Computed values

Crystal, Space group, System, Functional, Remark, Result
alpha-gallium nitride, -, "Mg hopping between interstitial positions, path: the lowest for long-range travel, charge +2", r2SCAN meta-GGA, not checked against measurements, E_mig 2.04 eV
"AlMe2Cl adsorbed on bare α-quartz SiO2(0001), closed by siloxane bridges", -, "coverage 0.70 × 10¹⁴ cm⁻², molecular state", r2SCAN+rVV10, -, energy cost of deforming the surface to its adsorbed geometry 0.12 eV; adsorbate strain energy (distortion/interaction analysis) 0.16 eV; adsorbate-surface interaction energy relative to the deformed fragments -0.88 eV; nonlocal correlation contribution to the adsorption energy (dispersion) -0.31 eV
amorphous indium gallium zinc oxide with an atomic ratio of In:Ga:Zn = 1:3:2, -, "Ga atom (neighbours O at 1.82, 1.84, 1.84 and 1.86 Å; nearest metal Zn at 2.99 Å; 4.49 Å from the defect) at an O vacancy (charge +1; the missing O was bonded to 2 Ga and 2 Zn; nearest metals Zn at 1.6 Å, Ga at 1.8 Å, Ga at 2.3 Å, Zn at 2.4 Å and Ga at 3.4 Å)", HSE06 on r2SCAN geometries, not checked against measurements; a learned potential made the glass; this method's Ga and In couplings were 30 to 70% too small in two measured radicals; the isotropic part lacks core polarization; this form is never the stable one in HSE06, A_iso(⁶⁹Ga) 42.6 MHz; ⁶⁹Ga principal hyperfine coupling (smallest in magnitude) 40.4 MHz; intermediate-magnitude ⁶⁹Ga A-tensor principal component 40.7 MHz; ⁶⁹Ga hyperfine tensor eigenvalue of greatest magnitude 46.7 MHz
hydroxylated α-Al2O3(0001) with a bridging OH density of 15.3 nm⁻², -, "gain peak (mostly the O-H stretch of hydrogen-bonded OH bonded to two Al; the lower in wavenumber of 2 such) in the infrared difference spectrum (after less before, reacting groups only, field normal to the surface, 20 cm-1 line width) of the step O-H* + Hf(OMe)4 → O-Hf(OMe)3* + MeOH, computational cell 1.4 nm² in area", r2SCAN+rVV10, not checked against measurements; the product may have lower forms, ΔIIR gained per cell (equal-height single line) 280 km/mol
amorphous Ta2O5 with 4.7 OH per nm², -, "reaction Ru(tmm)(CO)3 → Ru(tmm)(CO)2* + CO (Ru(tmm)(CO)3 = tricarbonyl(trimethylenemethane)ruthenium) at a full inhibitor layer of butanethiol (bound by BuSH + OH* → C4H9S* + H2O; 3.1 per nm²), less one molecule per cell,, 1.27 nm² cell", HSE06-D3(BJ)//r2SCAN+rVV10, not checked against measurements; one patch of a glass that a learned potential made; the slab has a lower form, "reaction energy with the products still adsorbed, referenced to the separated reactants 0.56 eV; reaction energy from the separated reactants to the separated products 0.89 eV"
free-standing 2H-phase MoTe2 monolayer with one Te atom replaced by O2, -, -, r2SCAN+rVV10, "a lower bound, as the guest's own compounds aren't counted; not checked against measurements", "formation energy in charge state 0, Mo-rich conditions, with O in equilibrium with O2 gas -2.99 eV; formation energy in charge state 0, Te-rich conditions, with O in equilibrium with O2 gas -2.66 eV"
zinc-blende GaAs, F-43m, "vacancy of As, net spin 0 μB at charge +1 and 1 μB at charge 0", HISS, one charge is never the lowest (negative U); such values missed their lab check, free-to-bound emission linewidth at 0 K (hole capture in charge state 0) 0.16 eV
amorphous InGaZnO4 of low density (5.53 g/cm³), -, "In atom (neighbours O at 2.14, 2.19, 2.19, 2.23, 2.32 and 2.33 Å; nearest metal Zn at 3.04 Å; 4.88 Å from the defect) at an O vacancy (charge +1; the missing O was bonded to 3 In; nearest metals In at 1.9 Å, In at 2.0 Å, In at 2.6 Å, Ga at 2.9 Å and In at 3.1 Å)", HSE06 on r2SCAN geometries, not checked against measurements; a learned potential made the glass; this method's Ga and In couplings were 30 to 70% too small in two measured radicals; the isotropic part lacks core polarization; this form is never the stable one in HSE06, isotropic hyperfine constant A_iso of ¹¹⁵In 77.6 MHz; smallest-magnitude principal value of the ¹¹⁵In hyperfine tensor 76.0 MHz; principal value of A(¹¹⁵In) with the second-largest magnitude 76.3 MHz; ¹¹⁵In HFCC (largest-magnitude principal component) 80.6 MHz
an isolated pair of neutral Na and W atoms, -, "lowest electronic state found, relative to the separate atoms", scalar-relativistic r2SCAN, "not checked against measurements; lacks spin-orbit coupling, which matters here", interaction energy ΔE_int at 2.6 Å -0.647 eV
hydroxylated m-ZrO2(-111) surface (4.5 bridging OH/nm²), -, "reaction O-[C3H9Si]* + Hf(NMe2)4 → O-Hf(NMe2)3* + [C3H9Si]NMe2 (Hf(NMe2)4 = tetrakis(dimethylamido)hafnium) at a full inhibitor layer of (dimethylamino)trimethylsilane (bound by SiMe3(NMe2) + H* → SiC3H9* + C2H7N; 3.0 per nm²), surface cell area 1.33 nm², p = 10 Pa", transition-state theory on r2SCAN+rVV10, "not checked against measurements; from a constrained structure, not a true saddle; the final products' energy is unknown; with estimated vibrations", "log₁₀ of the net reaction rate per surface site (s⁻¹) at 150 °C, side reactions ignored -50.5; log₁₀ of the net reaction rate per surface site (s⁻¹) at 250 °C, side reactions ignored -42.4; log₁₀ of the net reaction rate per surface site (s⁻¹) at 350 °C, side reactions ignored -36.9"
gaseous FNO⁻, -, "doublet, much stretched, anion of: nitrosyl fluoride", ωB97X-D3(BJ), -, "ω_1 (harmonic, 3 modes in ascending order) 230 cm⁻¹; ω_2 (harmonic, 3 modes in ascending order) 411 cm⁻¹; ω_3 (harmonic, 3 modes in ascending order) 1788 cm⁻¹"
N in place of O in a stack of (001) monoclinic HfO2 between (001) TaN electrodes, -, "2.1 Å from the outermost atomic plane of the electrode at interface 1, coordinated by 2 Hf and 1 Ta, 7.5×10¹³ cm⁻²", GGA-PBEsol, one site in one model; includes a wider rearrangement of the stack; not checked against measurements, E_f at the electrode's EF (N2 and O2 molecule references) 2.34 eV
"I atom transfer from adsorbed SiI2CH3 to the Si-terminated TaSi2(10-12) surface, leaving SiICH3*", -, -, harmonic transition-state theory on optB88-vdW//rev-vdW-DF2, the same calculation in rev-vdW-DF2 missed its lab check on barriers; the surface itself rearranges, log10 of the reverse reaction rate per site in s⁻¹ at unit coverages and 300 °C 8.5
the reaction COOH* → COH* + O* on Rh(111), -, -, optB88-vdW//rev-vdW-DF2, the same calculation in rev-vdW-DF2 missed its lab check, forward activation barrier from the adsorbed reactant 1.59 eV
reactant complex of the gas-phase reaction Si(CH3)2(N(CH3)2)2 + Si(NH2)(OSiH3)3 → Si(CH3)2(N(CH3)2)(NHSi(OSiH3)3) + HN(CH3)2, -, singlet; second reactant: a molecular model of an amino group on oxide; surface modeled: silicon oxynitride, ωB97M-V//ωB97X-D3(BJ), not checked against measurements, ΔH(298 K) relative to separated reactants -32.0 kJ/mol
"fluorinated wurtzite ZnO(10-10), with 11.9 F per nm²", -, "O atom (in ClMoO2; bonded to Mo) of reacted MoO2Cl2 (split into ClMoO2 (on F, O and Zn) and Cl (on Zn)), adsorbed at a surface density of 0.75 × 10¹⁴ per cm²", r2SCAN on r2SCAN+rVV10 geometries, "the surface is metastable, as it has a lower form; other products may be lower; less sure, as electrons probably drifted into a level that the hole pulls down", "O Bader charge (core-hole state, incl. hole charge) -0.47 e; gain in QTAIM electron population of the adsorbate due to the core hole (exaggerates the charge transfer) 0.38"
wurtzite aluminum nitride, P6_3mc, "Si_N defect, charge 0, spin 1/2, about C1 symmetry, nucleus: Al with 3 N at 1.85 to 1.89 Å and 1 Si at 2.26 Å, 2.26 Å from the atom with the most spin", DD-PBE0 on HSE06 geometries, -, ²⁷Al quadrupolar coupling constant 5.24 MHz; N↑ − N↓ in the atom's Voronoi cell 0.110 electrons
t-Hf0.5Zr0.5O2 (space group P42/nmc) with 6.25% Sn on cation sites and 3.12% uncompensated V_O per O site, -, "relaxed lattice parameters and positions (zero stress), one Hf15Zr15Sn2O62 SQS, no configurational averaging", HSE06 on r2SCAN+rVV10 geometries, not checked against measurements, "highest occupied level relative to that of the polar Pca2_1 phase, aligned at the anions 0.20 eV; E_CBM − E_CBM(polar Pca21 phase), aligned at the anions 0.63 eV"
an O vacancy with added Cl near the interface of orthorhombic Hf0.5Zr0.5O2(100) on amorphous SiO2, -, 0.3 Å into the orthorhombic Hf0.5Zr0.5O2 from interface 1, r2SCAN meta-GGA, one site in one model; a metastable level in HSE06; includes a wider rearrangement of the stack; the same calculation in HSE06 missed its lab check, "E(+2/+1) − Ev, orthorhombic Hf0.5Zr0.5O2 0.15 eV; E(+1/0) − Ev, orthorhombic Hf0.5Zr0.5O2 4.33 eV; E(0/-1) − Ev, orthorhombic Hf0.5Zr0.5O2 3.09 eV"
fcc platinum, -, -, rev-vdW-DF2, -, d_min(Pt-Pt) 2.796 angstrom
the gas-phase dissociation BMe(PH3)⁺ (rearranged) → B(PH3)⁺ + CH3, -, -, ωB97M-V//ωB97X-D3(BJ), not checked against measurements; a structure keeps a stray imaginary mode, 0 K dissociation energy 4.72 eV
amorphous In-Zn-O with In:Zn = 1:1, -, "O atom (bonded to 3 In and 1 Zn; 3.04 Å from the defect) at an O vacancy holding two H (charge 0; as two H on metals; the missing O was bonded to 2 In and 1 Zn; nearest metals Zn at 1.9 Å, In at 2.0 Å, In at 2.1 Å, In at 3.1 Å and In at 3.4 Å)", LAK on r2SCAN geometries, "such values missed their lab check; a learned potential made the glass; includes a lasting rearrangement of the glass; the sign means little, as η is near 1", NQCC C_Q for ¹⁷O -1.63 MHz
gas-phase reaction GaF2 → GaF + F, -, -, a collision-limit estimate on CCSD(T)//PBE0-D3(BJ), not checked against measurements, "upper-bound log10 k(p→∞) at 200 °C, with k in s⁻¹ -14.2; upper-bound log10 k(p→∞) at 300 °C, with k in s⁻¹ -9.0; upper-bound log10 k(p→∞) at 400 °C, with k in s⁻¹ -5.4"
β-Si3N4(0001) with 6.0 NH2 and 6.0 NH per nm², -, "band of the N-H stretch of weakly hydrogen-bonded NH bonded to two Si (one mode per cell) at the reacting site after the step N-H* + MoF6 → N-MoF5* + HF, 1.5 nm² cell", GGA-PBEsol, "not checked against measurements; the product may have lower forms; rough, from few k-points", sum of the two in-plane components of the infrared intensity per cell 56 km/mol